Calculated properties

PBEsol on rescaled r²SCAN geometries gives diffusion of interstitial Br in scandium trialuminide in Pm-3m, No. 221 (stable configuration: substitutional Br on the Al sublattice plus the ejected Al atom) (remark: not checked against measurements; the small cell strains the saddle, raising its energy) a migration energy for three-dimensional diffusion excluding zero-point energy of 1.13 eV and an energy barrier to diffusion in 3D with zero-point vibrational energy from r2SCAN of 1.14 eV.
LAK on r²SCAN geometries gives an O atom (bonded to 3 Ga and 1 Zn; to 1 In and 3 Ga without the defect; 2.65 Å from the defect) at interstitial H (charge -1; as H on metal; nearest metals Ga at 1.6 Å, In at 1.9 Å, Ga at 2.9 Å, In at 3.3 Å and Ga at 3.4 Å) in a-InGaZnO (In:Ga:Zn = 2:3:1) (remark: such values missed their lab check; a learned potential made the glass; usually not the lowest form at this charge; includes a lasting rearrangement of the glass; the sign means little, as η is near 1) a ¹⁷O quadrupole coupling C_Q (eQV_zz/h) of 2.64 MHz.
HSE gives Ga-on-Si substitution near the SiO2/polar Al0.25Ga0.75N interfaces (1.8 Å into the a-SiO2 layer from interface 1 with the (0001) metal face of Al0.25Ga0.75N, bonded to 4 O) (remark: one site in one model; shallow levels aren't counted) a q(EF = E_VBM), Al0.25Ga0.75N of 1 e and a stable charge q at the Al0.25Ga0.75N conduction-band edge Fermi level position of -1 e.
ωB97M-V//r²SCAN+rVV10 gives the reaction Y* + Al(C2H5)3(g) → [1 Al in Y's place]* + Y(C2H5)3(g) at a top Y atom (originally bonded to 5 O) on clean bixbyite Y2O3(111) (surface area of 1.94 nm² per cell) (remark: not checked against measurements) a conversion reaction energy of 3.27 eV.